{"compound": "Cr1 O6 Sb1 Sr2", "space_group": "Fm3̄m, no. 225", "method": "r²SCAN+U shifted to the HSE06 gap", "energy at which direct absorption first reaches 10 per micrometre [eV]": 5.61, "direct-transition absorption coefficient α(589 nm) [per μm]": 0.00, "η_max of an ideal 0.5 μm thick solar cell (direct transitions only) [%]": 0.0}